Simulation summary

r2SCAN gives PbCd2F8 (space group No. 121) a hole mass (in the ab plane) of 3.8 m_e and a hole mass (along c) of 4.4 m_e.
r2SCAN+rVV10 predicts that Ba5InSe6 (space group No. 12) has a hole mass (at 6° from [10−1]) of 7.7 m_e, a hole mass (at 6° from [101]) of 10 m_e and a hole mass (along b) of 12 m_e.
r2SCAN+rVV10 predicts that Ba3PdAs2 (space group Pnma) has a hole mass (along b) of 0.26 m_e, a hole mass (along c) of 2.2 m_e and a hole mass (along a) of 2.9 m_e.
r2SCAN+rVV10 predicts that CsKCaCl4 (space group No. 107) has a hole mass (in the ab plane) of 9.9 m_e and a hole mass (along c) of 4.4 m_e.
r2SCAN+U gives CuFeRhO4 (space group No. 20) a hole mass (along b) of 3.3 m_e, a hole mass (along c) of 4.3 m_e and a hole mass (along a) of 5.4 m_e.
r2SCAN+rVV10 gives Cs6IBr5 (space group C2/m) a hole mass (at 2° from [10−1]) of 3.0 m_e, a hole mass (at 2° from [101]) of 26 m_e and a hole mass (along b) of 27 m_e.
r2SCAN+rVV10 predicts that UHBr2 (space group No. 194) has a hole mass (in the ab plane) of 8.1 m_e.
r2SCAN+rVV10 gives C20H24N2O14Rb2 (space group No. 2) a hole mass (at 14° from the normal to the bc plane) of 0.88 m_e and a hole mass (at 12° from b) of 1.8 m_e.
r2SCAN+rVV10 predicts that TaF5 (space group C2/c) has a hole mass (along b) of 15 m_e, a hole mass (at 12° from a) of 19 m_e and a hole mass (at 12° from the normal to the ab plane) of 36 m_e.
r2SCAN+U+rVV10 predicts that KLiCrCl6 (space group No. 5) has a hole mass (along b) of 3.4 m_e, a hole mass (at 8° from a) of 8.0 m_e and a hole mass (at 8° from the normal to the ab plane) of 32 m_e.
r2SCAN+rVV10 gives SrCuScTe2Se (space group Cmcm) a hole mass (along a) of 0.21 m_e, a hole mass (along b) of 0.67 m_e and a hole mass (along c) of 1.2 m_e.
r2SCAN+rVV10 gives CsRbSiSe2S (space group No. 12) a hole mass (along b) of 3.0 m_e, a hole mass (normal to the bc plane) of 3.4 m_e and a hole mass (along c) of 5.1 m_e.
r2SCAN+U predicts that Sr2YAlCr2O7 (space group Ima2) has a hole mass (along a) of 0.78 m_e, a hole mass (along b) of 12 m_e and a hole mass (along c) of 12 m_e.
r2SCAN+rVV10 gives KAmBr3 (space group Cmcm) a hole mass (along a) of 2.4 m_e and a hole mass (along c) of 3.6 m_e.
r2SCAN+rVV10 gives NaLi2TaSe4 (space group P-42m) a hole mass (in the ab plane) of 1.7 m_e and a hole mass (along c) of 5.5 m_e.
r2SCAN gives LiAg5F8 (space group C2) a hole mass (at 18° from c) of 4.5 m_e, a hole mass (along b) of 5.7 m_e and a hole mass (at 18° from the normal to the bc plane) of 11 m_e.
r2SCAN gives Na2LaSmS4 (space group No. 10) a hole mass (at 2° from the normal to the bc plane) of 1.0 m_e, a hole mass (at 2° from c) of 2.2 m_e and a hole mass (along b) of 2.3 m_e.
r2SCAN gives La2OsO5 (space group No. 87) a hole mass (in the ab plane) of 9.0 m_e and a hole mass (along c) of 6.8 m_e.
r2SCAN+U predicts that NiTeO4 (space group No. 14) has a hole mass (along b) of 3.5 m_e, a hole mass (at 9° from c) of 7.8 m_e and a hole mass (at 9° from the normal to the bc plane) of 28 m_e.
r2SCAN+rVV10 predicts that C8H11N3O3S (space group No. 2) has a hole mass (at 16° from [101]) of 10 m_e, a hole mass (at 16° from [110]) of 17 m_e and a hole mass (at 12° from [1−1−1]) of 37 m_e.
r2SCAN+U gives MgNi2(SeO3)2Cl2 (space group No. 12) a hole mass (at 7° from the normal to the ab plane) of 2.4 m_e, a hole mass (along b) of 3.6 m_e and a hole mass (at 7° from a) of 6.8 m_e.
r2SCAN gives Cs2EuF5 (space group C2/m) a hole mass (along b) of 27 m_e.
r2SCAN+rVV10 predicts that Rb3VTe2S2 (space group No. 42) has a hole mass (along b) of 0.56 m_e, a hole mass (along c) of 1.1 m_e and a hole mass (along a) of 11 m_e.
r2SCAN+U predicts that GdMoO4 (space group No. 141) has a hole mass (in the ab plane) of 4.4 m_e and a hole mass (along c) of 3.1 m_e.
r2SCAN gives Ra3Y2MoO9 (space group No. 164) a hole mass (in the ab plane) of 2.5 m_e and a hole mass (along c) of 14 m_e.
r2SCAN+rVV10 predicts that C8H4Cu3N7 (space group No. 15) has a hole mass (at 4° from c) of 2.7 m_e, a hole mass (at 4° from the normal to the bc plane) of 20 m_e and a hole mass (along b) of 24 m_e.
r2SCAN gives CaMgF4 (space group No. 36) a hole mass (along a) of 5.2 m_e, a hole mass (along b) of 16 m_e and a hole mass (along c) of 17 m_e.
r2SCAN predicts that KCu(HSeO3)2Cl (space group No. 13) has a hole mass (along b) of 0.78 m_e.
r2SCAN+rVV10 predicts that CsBaCuBr4 (space group P21/m) has a hole mass (along b) of 1.9 m_e, a hole mass (along [10−1]) of 20 m_e and a hole mass (at 24° from the normal to the bc plane) of 33 m_e.
r2SCAN+rVV10 predicts that DyTmH2Cl4 (space group No. 187) has a hole mass (in the ab plane) of 2.3 m_e and a hole mass (along c) of 1.4 m_e.
r2SCAN+rVV10 gives LuInBr6 (space group No. 5) a hole mass (at 8° from [101]) of 0.93 m_e, a hole mass (at 8° from [10−1]) of 3.5 m_e and a hole mass (along b) of 6.4 m_e.
r2SCAN predicts that CaSiO3 (space group P21/c) has a hole mass (along b) of 3.6 m_e and a hole mass (along c) of 8.6 m_e.